Computed values

| crystal | case | theory | remark | result |
|---|---|---|---|---|
| regular Si-Si bond near the SiO2/relaxed Si0.25Ge0.75(001) interface | 0.7 Å into the Si0.25Ge0.75 from interface 2, total charge 0, reaction: Si-Si + NH3 → Si-NH2 + H-Si | RPBE | one path at one site in one model; an end point may not be fully relaxed; the path dips below its start; not checked against measurements | energy of the reaction-path starting point relative to the neutral site and NH3 at infinite separation 1.34 eV |
| an O vacancy near the interface of amorphous SiO2 on amorphous InGaZnO4 (model 2) | 1.8 Å into the amorphous SiO2 from interface 1, total charge 0, reaction: among the atoms of Si-Si + NH3, a step that breaks Si-H and N-H and forms Si-H and N-H | HISS | one path at one site in one model; only one step of a longer route, starting from an intermediate; not checked against measurements | energy of the reaction-path starting point relative to the neutral site and NH3 at infinite separation -2.40 eV; energy of the final state with respect to the neutral site plus free NH3 -2.40 eV |